Calculated properties

HSE06 ΔSCF on r2SCAN+rVV10 geometries predicts that a surface Hf atom (bonded to 3 O and 4 F, and to F of the adsorbate; 2.1 Å below the adsorbate-free surface's top heavy atom) beside intact adsorbed BF3 on monoclinic HfO$_{2}$(-111) fluorinated to 18.3 F atoms/nm² (adsorbed at a surface density of 0.76 × 10¹⁴ per cm²) (remark: its lab check passed, but had no case like this; the surface is metastable, as it has a lower form; a bond of the surface opens; less sure for a transition metal in a compound) has a Hf 4f7/2 core-level shift with respect to the substrate line of 1.15 eV.